Computed values

## amorphous In-Ga oxide (In:Ga = 1:1), In atom (neighbours O at 2.03, 2.06, 2.06 and 2.09 Å; nearest metal Ga at 3.25 Å; 2.54 Å from the defect) at interstitial H (charge 0; as H on metal; nearest metals In at 1.9 Å, Ga at 2.3 Å, In at 2.5 Å, Ga at 2.9 Å and In at 3.1 Å)
HSE06 on r2SCAN geometries results
remark: a learned potential made the glass; the structure isn't a minimum in HSE06; this form is never the stable one in HSE06
s-projected atomic spin population (PAW sphere): -0.004 electrons
p-orbital spin population in the atom's PAW sphere: -0.004 electrons
local d spin magnetization in the PAW sphere: 0.000 electrons

## low-density a-InGaZnO<sub>4</sub> model with ρ = 5.24 g·cm⁻³, Ga atom (with a share of the trapped electrons; neighbours O at 1.86, 1.89 and 1.90 Å; nearest metal In at 2.64 Å; 4.2 Å from the defect) at interstitial H (charge -1; as a hydroxyl; nearest metals Zn at 2.5 Å, Ga at 2.5 Å, In at 2.6 Å, In at 2.7 Å and Zn at 3.0 Å)
LAK on r2SCAN geometries results
remark: such values missed their lab check; a learned potential made the glass; metals trap two of the electrons, and in HSE06 such forms are almost never as stable as charge +1; includes a lasting rearrangement of the glass
C_Q (e²qQ/h) of ⁷¹Ga: 15.0 MHz
electric field gradient asymmetry parameter: 0.81

## AlMe2Cl adsorbed on bare anatase TiO2(101), coverage 0.86 per nm², intact
r2SCAN+rVV10 results
shortest interfacial Cl-Ti bond, adsorbate Cl to substrate Ti: 2.57 Å
shortest interfacial Al-O bond, adsorbate Al to substrate O: 1.84 Å
largest Al-Cl bond length change upon adsorption: 0.173 Å
largest Al-C bond length change upon adsorption: 0.035 Å

## HfNiP (Pnma), r2SCAN structure, axes b < a < c
r2SCAN+SOC results
Sharvin conductance per unit area through the (001) plane: 0.331 ×10¹⁵ S/m²
Sharvin conductance per unit area through the (100) plane: 0.423 ×10¹⁵ S/m²
Sharvin conductance per unit area through the (010) plane: 0.292 ×10¹⁵ S/m²
Sharvin conductance per unit area through the (110) plane: 0.332 ×10¹⁵ S/m²
Sharvin conductance per unit area through the (101) plane: 0.400 ×10¹⁵ S/m²
Sharvin conductance per unit area through the (011) plane: 0.305 ×10¹⁵ S/m²

## monoclinic hafnium dioxide, Li dopant on a Hf site (Li<sub>Hf</sub>), net spin 1 μB at charge 0 and 0 μB at charge -1
r²SCAN results
remark: such values missed their lab check
effective phonon energy ħΩ in charge state 0, along the 0/-1 configuration coordinate: 26 meV
Franck–Condon energy E<sub>FC</sub> in final charge state -1, from the ground-state geometry of initial charge state 0: 1.37 eV
S<sub>HR</sub> in charge state -1, from the geometry of charge state 0: 41
effective phonon energy ħΩ in charge state -1, along the 0/-1 configuration coordinate: 29 meV
FWHM at 0 K of the luminescence from electron capture by a centre of charge 0: 0.56 eV

## gaseous ZnCp, name: (cyclopentadienyl)zinc
ωB97M-V//ωB97X-D3(BJ) results
energy of the relaxed cation relative to the cation at the neutral geometry: -0.38 eV
E(anion, optimized) − E(anion, neutral geometry): -0.57 eV

## clean TiN(100) vs. a-SiO<sub>2</sub> with 4.1 OH/nm², initial uptake of (2,4-dimethylpentadienyl)(ethylcyclopentadienyl)ruthenium after the inhibitor ethanol (100 Pa; a full layer wherever it stays), precursor at 10 Pa
transition-state theory on r2SCAN+rVV10 (no better than guessing on published processes) results
remark: this method missed its lab check on sticking probabilities; first steps on ideal surfaces, not a film's selectivity; one patch of a glass that a learned potential made; the limits are for a further step that takes 1 s or no time; the slab has a lower form; this approach missed its lab check on selectivity; uptake on SiO2 is rough; uptake on TiN(100) is rough
lower limit of log10(uptake rate on TiN(100) / uptake rate on SiO<sub>2</sub>) at 150 °C: -73.7
upper bound on log10(r_TiN(100)/r_SiO<sub>2</sub>) at 150 °C: -66.0

## CCHCHCHCC/C54-TiSi<sub>2</sub>(131) (Si/Ti-terminated, axis convention a < b < c)
rev-vdW-DF2 results
remark: this method missed its lab check
formation energy ΔE<sub>f</sub> with respect to gaseous CH<sub>4</sub> and H<sub>2</sub>: 6.49 eV

## NH<sub>2</sub>* on CH<sub>2</sub>CHCHCH<sub>2</sub>-precovered Ru(0001), 2.0 CH<sub>2</sub>CHCHCH<sub>2</sub> nm⁻², 1.02 nm² cell
rev-vdW-DF2 results
Bader net charge Q<sub>ads</sub>: -0.37 e
adsorbate-induced work function change: -0.23 eV
highest harmonic vibrational frequency of the adsorbate: 3400 cm-1

## reaction CNH* → CN* + H* on Al/Ni-terminated NiAl(110) precovered with 6.4 CN per nm², 0.94 nm² cell
harmonic transition-state theory on r2SCAN+rVV10//rev-vdW-DF2 results
remark: the same calculation in rev-vdW-DF2 missed its lab check on clean surfaces' barriers; the layer rearranges into a higher form than its reference, and a lower one may exist
log10 of the rate constant of the forward reaction in s⁻¹ at 200 °C: -2.8
log10 of the rate constant of the forward reaction in s⁻¹ at 300 °C: -0.1
log10 of the rate constant of the forward reaction in s⁻¹ at 400 °C: 1.8
log10(k<sub>rev</sub>/s⁻¹) at 300 °C, per site at unit coverages: 2.6

## single W adatom on W(110) with 25% of the surface-layer atoms replaced by Zn
RPBE results
remark: the same calculation in r2SCAN+rVV10 missed its lab check on metal adatoms; the added element's arrangement is assumed
adsorption energy referenced to the isolated gas-phase atom (negative if bound): -6.393 eV

## amorphous In-Ga-Zn oxide (In:Ga:Zn = 1:1:2), O atom (bonded to 1 Ga and 3 Zn at 1.97 to 2.05 Å), defect-free, quenched sample 5
LAK on r2SCAN geometries results
remark: such values missed their lab check; a learned potential made the glass
¹⁷O quadrupolar coupling constant C_Q: -2.90 MHz

## gas-phase reaction Pt(MeCp)(CH3)3 → Pt(CH3)3 + MeCp
a collision-limit estimate on ωB97M(2)//PBE0-D3(BJ) with Lindemann falloff results
remark: not checked against measurements; far from the other functionals
log k upper limit (base 10, k in s⁻¹) at 300 °C and 100 Pa N<sub>2</sub>: -9.8

## an isolated pair of neutral Zr and Pt atoms, lowest electronic state found, relative to the separate atoms
scalar-relativistic Hartree-Fock results
remark: not checked against measurements
pair potential V(r) at r = 0.35 Å: 10507.0 eV
pair potential V(r) at r = 0.4 Å: 7228.6 eV
pair potential V(r) at r = 0.45 Å: 5058.2 eV
pair potential V(r) at r = 0.5 Å: 3580.1 eV
pair potential V(r) at r = 0.6 Å: 1928.0 eV
pair potential V(r) at r = 0.7 Å: 1117.2 eV

## reaction 2 Ni(acac)2(g) + 8 Al(CH3)2Cl(g) → Ni2Al3(s) + 4 Al(acac)Cl2(g) + Al(CH3)3(g) + 13 CH3(g), acac: acetylacetonate
RPBE//rev-vdW-DF2 results
remark: this method missed its lab check, putting depositions too far uphill
ΔE<sub>el</sub> for the reaction: 11.20 eV
Gibbs free energy of reaction at 200 °C and 1 bar partial pressure of each gas: 5.65 eV
Gibbs free energy of reaction at 300 °C and 1 bar partial pressure of each gas: 4.71 eV
Gibbs free energy of reaction at 400 °C and 1 bar partial pressure of each gas: 3.79 eV

## amorphous oxide with a metal composition of In:Ga:Zn = 2:1:3, In atom (bonded to 7 O at 2.12 to 2.52 Å), defect-free, quenched sample 1
LAK on r2SCAN geometries results
remark: such values missed their lab check, which had only other elements; a learned potential made the glass
nuclear quadrupole interaction constant C_Q(¹¹⁵In): 183 MHz

## bare Si(100) slab with p(2×2) dimer buckling, surface Si atom (bonded to 3 Si, and to I of the adsorbate; 0.5 Å below the adsorbate-free surface's top heavy atom; one of 3 alike) beside reacted TiI4 (split into I3Ti (on Si) and I (on Si)), coverage 0.85 per nm²
r2SCAN on r2SCAN+rVV10 geometries results
remark: other products may be lower
ground-state QTAIM charge of Si: 0.07 e
Bader charge on Si in the core-hole state, including the charge of the hole: -0.93 e
spread of initial-state Si 2p3/2 binding-energy shifts over like sites (maximum minus minimum): 0.38 eV

## the aqueous cleavage of the Hf-O bond of Hf(OH)3-OHf(OH)3 (a cluster model of HfO2) by acid hydrolysis with H3O⁺, no further explicit waters, etchant at 1 mol/L, hydrolysis
r2SCAN-D4/SMD//B3LYP-D4 results
remark: this method missed its lab check; includes the metal's uptake of water; the metal may hold too few waters; with so few waters the separated reactants lie too high, so the etchant seems too reactive; forms with a further bridge, which can be much lower, were left out
relative Gibbs energy of the pre-reactive complex (25 °C, separated reactants as zero): -91.9 kJ/mol
free energy barrier to Hf–O bond breaking measured from the isolated reactants at 25 °C: -29.0 kJ/mol
ΔG of the product complex vs. separated reactants (25 °C): -34.2 kJ/mol

## [In(H<sub>2</sub>O)<sub>6</sub>]³⁺ + NCS⁻ ⇌ [In(NCS)(H<sub>2</sub>O)<sub>5</sub>]²⁺ + H<sub>2</sub>O in water, ligand, in any protonation state: thiocyanate
DLPNO-CCSD(T)/CBS//B3LYP-D4 plus ωB97M-V/SMD solvation with no outer waters results
remark: the same calculation in ωB97M-V/SMD missed its lab check; the method's mean absolute error on like measurements is 9.5 log units
log10 of the association constant at 25 °C: 9.0

## the aqueous cleavage of the Ge-Si bond of Ge(SiH3)2(OH)-SiH3 (a cluster model of SiGe) by F⁻, 3 further explicit waters, etchant at 1 mol/L, associative path
ωB97M-V/SMD//B3LYP-D4 results
remark: this method missed its lab check; ωB97M-V's barriers for Ge and SiGe are far above those from measured etch rates
gas-phase electronic contribution to the activation free energy at 25 °C: 11.2 kJ/mol
implicit-solvent correction to the activation free energy at 25 °C: 78.5 kJ/mol
ZPE part of the Gibbs barrier (25 °C): -5.6 kJ/mol
thermal enthalpy contribution to ΔG‡ at 25 °C: -2.2 kJ/mol
entropic component of the activation free energy (−TΔS, 25 °C): 60.3 kJ/mol

## Hf<sub>2</sub>Si<sub>2</sub>O<sub>5</sub>N<sub>2</sub> (amorphous), reaction Hf-N + NH3 → Hf-NH2 + H-N of one molecule with one Hf-N bond, at one 2 Å bond picked as typical, with the attacked Hf bonded to 5 O and 1 N, and the leaving N to 2 Si and 1 Hf at angles of 100° and 139° to the bond
r2SCAN on r2SCAN+rVV10 geometries results
remark: barely checked against measurements; a learned potential made the glass; other bonds change too; probably about 0.2 eV too low, to judge by coupled cluster on molecules; the search is unsure in glasses with a metal; the attacked bond doesn't fully break; a higher saddle may lie on the way
transition state energy E<sub>TS</sub> (referenced to the free gas and pristine glass): 2.02 eV

## Cu<sub>2</sub>O(100) with a bridging OH density of 5.6 nm⁻², as a model of the native oxide on Cu, reaction O-H* + Ru(EtCp)(dmpd) → O-Ru(dmpd)* + EtCpH (Ru(EtCp)(dmpd) = (2,4-dimethylpentadienyl)(ethylcyclopentadienyl)ruthenium), 1.43 nm² cell
HSE06-D3(BJ)//r2SCAN+rVV10 results
remark: r2SCAN+rVV10 missed its lab check on barriers; a higher saddle may lie on the way
apparent activation energy relative to the separated reactants: 0.87 eV

## Al(CH<sub>3</sub>)Cl(ads) → AlCl(ads) + CH<sub>3</sub>(ads) on γ-TiAl(110) with Al termination
rev-vdW-DF2 results
remark: this method puts whole depositions too far uphill
reaction energy E<sub>rxn</sub>, non-interacting separate adsorbates: 0.39 eV

## YMgIn (P-62m), r2SCAN structure
HSE06 + Boltzmann transport with a constant mean free path results
remark: the same calculation in r2SCAN missed its lab check; the mean Hall coefficient's sign depends on the scattering that is assumed; so anisotropic that a polycrystal's value can lie far from the mean
normal Hall coefficient at 295 K (low field along a, negative for n-type conduction): -41.3 ×10⁻¹⁰ m³/C
low-field ordinary Hall coefficient R<sub>H</sub> at 295 K for B ∥ c: 48.6 ×10⁻¹⁰ m³/C
direction-averaged initial slope dρ_H/dB of the ordinary Hall resistivity at 295 K (negative if electron-like): -11.3 ×10⁻¹⁰ m³/C

## Al/Rh-terminated RhAl(110) with adsorbed CH<sub>2</sub>CHCH
RPBE//rev-vdW-DF2 results
remark: the same calculation in rev-vdW-DF2 missed its lab check
formation energy ΔE<sub>f</sub> with respect to gaseous CH<sub>4</sub> and H<sub>2</sub>: 4.30 eV

## gaseous Sc(OH)3⁻, doublet, anion of: trihydroxoscandium
ωB97X-D3(BJ) results
net Hirshfeld charge on the Sc atom: 0.09 e
net Hirshfeld charge per coordinated OH group: -0.36 e
net Hirshfeld spin population at the Sc site: 0.94
Hirshfeld spin density on each hydroxide ligand: 0.02

## first transition state for Si–O bond cleavage in SiF<sub>3</sub>-OSi(OH)<sub>3</sub> (SiO<sub>2</sub> cluster model) by NH<sub>3</sub> in water, 3 further explicit waters, etchant at 1 mol/L, associative path; at this point: Si-N forms
ωB97M-V/SMD//B3LYP-D4 results
Wiberg index of the scissile Si–O bond to the leaving group: 0.80
net atomic charge of the silicon centre from intrinsic atomic orbitals: 2.12 e
IAO charge on the leaving O: -1.02 e
Wiberg bond index of the forming Si–N bond: 0.07

## hydrogen interstitial (H_i) in amorphous In-Zn oxide with In:Zn = 1:5
HSE06 (relaxed in HSE06) results
remark: a learned potential made the glass; not checked against measurements; in r2SCAN it would probably ionise first at some sites; a larger cell would probably lower r2SCAN's barrier at some sites
spread (1σ) over sites in the smallest single-hop diffusion barrier of H among the cations, charge state -1: 0.39 eV

## gas-phase reaction HfI4 → HfI3 + I
PBE0-D3(BJ) results
remark: not checked against measurements
ΔH<sub>r</sub>(T = 298 K): 352.7 kJ/mol
reaction entropy at 298 K and 1 bar: 150 J/(mol K)

## elementary step N<sub>2</sub>* → 2 N* on the Si termination of tetragonal MoSi<sub>2</sub>(112) at a precoverage of 9.7 N nm⁻², 1.24 nm² cell
optB88-vdW//rev-vdW-DF2 results
remark: not checked against measurements; the surface itself rearranges; the layer rearranges into a lower form than its reference; the layer has a lower arrangement that the search missed; may include a further rebuilding of the surface
reaction energy E<sub>rxn</sub>, non-interacting separate adsorbates: -0.98 eV

## hydrogenated amorphous silicon carbonitride (SiCN:H) with 21% H (modelled as Si46N32C26H28), reaction Si-H + NH3 → Si-NH2 + H2 of one molecule with one Si-H bond, at one 1.49 Å bond picked for a low transition state, with the attacked Si bonded to 1 H and 3 C, and the leaving H to 1 Si
PBE0-D3(BJ) on r2SCAN+rVV10 geometries results
remark: the same calculation in r2SCAN+rVV10 missed its lab check on reaction energies; the glass is a bond-switching model; this glass's gap and easiest reactions may be those of defects
E(reacted glass) + E(gas-phase by-product) − E(pristine glass) − E(gas-phase reactant): -0.53 eV

## RhCl(CO)2 adsorbed on Rh(111) precovered with 9.9 Si per nm², 1.01 nm² cell
rev-vdW-DF2 results
remark: a pose with a barely broken bond is lower; an adsorbed state may be short-lived; it may split as it lands
Bader net charge Q<sub>ads</sub>: -2.31 e
adsorbate-induced work function change: -0.18 eV
highest harmonic vibrational frequency of the adsorbate: 2030 cm-1